DFT results

* Ge(TeO3)2 (space group P21/c): DFT (r2SCAN) shear elastic modulus 25 GPa, modulus of elasticity 62 GPa
* FeCo₆Ga₃ (space group P2₁/m): DFT (r2SCAN) shear elastic modulus 93 GPa, modulus of elasticity 241 GPa
* ordered Ge₀.₁₂₅Si₀.₈₇₅ (space group P4̄3m): DFT (r2SCAN) shear elastic modulus 67 GPa, modulus of elasticity 163 GPa
* ordered YTe₀.₂₅Se₀.₇₅ (space group P6₃/mmc): DFT (r2SCAN) shear elastic modulus 36 GPa, modulus of elasticity 93 GPa